DFT results

When BaI2 in P-62m, No. 189 is calculated with r2SCAN meta-GGA (remark: without LO-TO splitting), the maximum zone-center phonon frequency (no LO-TO splitting) is 104 cm-1.
When ZrHCl in R-3m, No. 166 is calculated with r2SCAN meta-GGA, the E_f is -1.24 eV/atom.
We ran HSE06 hybrid DFT on LaV3O9 in P21/m and found that its theoretical energy gap is 4.20 eV.
When Ba2Bi in I4/mmm, No. 139 is calculated with r2SCAN meta-GGA, the unscreened plasma frequency ωp from the r²SCAN functional is 1.79 eV, the r2SCAN resistivity of a square wire of width 8 nm at 300 K is 136.3 μΩ·cm, the phonon-limited resistivity at 77 K from the Ziman formula (r2SCAN) is 27.80 μΩ·cm, the r2SCAN phonon-limited TCR at 300 K is 0.34 % per K, the r2SCAN Drude scattering time τ at 300 K is 13.1 fs and the ρ_max/ρ_min over crystal directions is 12.58.
When Li2BeSbH in P3m1 is calculated with HSE06 hybrid DFT, the theoretical energy gap is 0.37 eV.
When LiCu2Zn3 in P-3m1 is calculated with r2SCAN meta-GGA, the V/N is 12.6 Å³ per atom.
When Ba(N3)Cl in I-4m2 is calculated with r2SCAN meta-GGA, the V/N is 23.2 Å³ per atom.
When CdZn3S4 in P-43m, No. 215 is calculated with r²SCAN's bands fitted to HSE06's (with spin-orbit coupling), the HSE06+SOC band gap of the bands used is 2.92 eV.
We ran r2SCAN meta-GGA on CsNaTiO3 in I4mm, No. 107 and found that its D_calc is 4.60 g/cm^3 and its cohesive energy is 5.00 eV/atom.
When NbFeAs in F-43m, No. 216 is calculated with r2SCAN meta-GGA, the D_calc is 8.18 g/cm^3, the energy relative to the most stable decomposition products is 79 meV atom⁻¹ and the cohesive energy is 5.10 eV/atom.
Experiment gives CaS (Fm-3m) a bulk modulus of 56.7 GPa (oldhamite, isothermal, high-pressure XRD). We ran PBEsol, Reuss's bound at 300 K on rock salt CaS in Fm-3m, No. 225 and found that its PBEsol Reuss bulk modulus KR at 300 K is 58.6 GPa.
When Th2Rh in I4/mcm, No. 140 is calculated with r²SCAN+rVV10, the net magnetic moment μ is 0.00 Bohr magnetons per atom.
We ran r²SCAN+rVV10 on SrSnBi2 in P4/mmm, No. 123 and found that its net magnetic moment μ is 0.00 Bohr magnetons per atom.
When CdAs2 in I4_122, No. 98 is calculated with r²SCAN+rVV10, the max(⟨me*⟩, ⟨mh*⟩) is 0.44 m₀.
We ran r²SCAN, of the electrons alone, at long wavelengths on Be2SbI in I-42d, No. 122 and found that its birefringence is 0.009 and its refr. index is 2.670.
We ran r²SCAN+rVV10 on ZrBeB in P63/mmc and found that its E_f is -0.64 eV/atom.